Computed values

Calculations on AlGaP2 in P3m1 (+1.6% uniaxial strain along [0001]) with BLYP yield an electron effective mass of 0.12 m_e.
With PBE, we obtain for Al3Ga2In2P7 in I-4m2 (remark: doubtful) an electron effective mass of 0.20 m_e.
With r2SCAN, we obtain for 15R-SiC in R3m (-0.5% biaxial strain in the (0001) plane) an electron effective mass of 0.35 m_e. In experiments on unstrained SiC (15R, R3m), the electron mass is 1 m_e.
Calculations on TiZrBa2O6 in P4mm (-1.2% biaxial strain in the (001) plane) with PBEsol+U (remark: doubtful) yield an electron effective mass of 0.78 m_e.
With PBEsol, we obtain for an isolated sheet of ZrSSe (+3% biaxial strain in its plane) an electron effective mass of 0.51 m_e.
Calculations on Sn3SiO8 in R-3 with mBJ yield an electron effective mass of 0.25 m_e.
With optB86b-vdW, we obtain for ZrPb2GeO6 in Amm2 an electron effective mass of 0.61 m_e.
Calculations on Sc2Ge2Te5 in P-3m1 (+1% uniaxial strain along [11-20], other dimensions held) with rev-vdW-DF2 (remark: doubtful) yield an electron effective mass of 0.46 m_e.
Calculations on PbGeSeS3 in P1 with PBE (remark: doubtful) yield an electron effective mass of 0.34 m_e.
Calculations on Zn3CdMg2Se6 in P3m1 with mBJ yield an electron effective mass of 0.23 m_e.
With GLLB-SC, we obtain for KO3Br in R3m (-1% biaxial strain in the (0001) plane) an electron effective mass of 0.95 m_e.
With PBE, we obtain for ScBiAl2O6 in R3 (+3% biaxial strain in the (0001) plane) an electron effective mass of 0.65 m_e.
Calculations on TiHfPb2O6 in P4mm with PBE (remark: doubtful) yield an electron effective mass of 0.98 m_e.
With PBE+D3(BJ), we obtain for AlInN2 in P3m1 (+2.25% uniaxial strain along [1-100]) an electron effective mass of 0.15 m_e.
With r2SCAN, we obtain for SnCdO3 in R32 (on the lattice of ZnSnO3) an electron effective mass of 0.24 m_e.
With PBE, we obtain for SnSrTi2O6 in Amm2 an electron effective mass of 0.93 m_e.
Calculations on Li2TaNbO6 in C2 (+3% uniaxial strain along [001], other dimensions held) with PW91 (remark: doubtful) yield an electron effective mass of 4.93 m_e.
Calculations on cubic perovskite PbCsBr3 with revPBE yield an electron effective mass of 0.23 m_e.
Calculations on Mg2Sn3O8 in P63mc with PBE yield an electron effective mass of 0.28 m_e.
With LAK, we obtain for Zr3Hf2O10 in R-3m (-1% uniaxial strain along [0001]) an electron effective mass of 1.06 m_e.
With WC, we obtain for SnZrBa2O6 in P4/mmm an electron effective mass of 0.30 m_e.
Calculations on AlYO3 in P3m1 with r2SCAN yield an electron effective mass of 0.41 m_e.
Calculations on SnWO5 in Pm (-0.5% biaxial strain in the (001) plane) with PBE yield an electron effective mass of 0.48 m_e.
Calculations on K2PdBr4 in P4/mmm with r2SCAN yield an electron effective mass of 0.82 m_e.